DFT (r2SCAN) run on SnZrTiWS8 [P-1, triclinic] (remark: doubtful: the cell and its end members may not have kept one structure) finished: energy of mixing ΔE_mix (reference states: WTiSn2S8 and WTiZr2S8, both in space group C2/m) = -0.973 meV/atom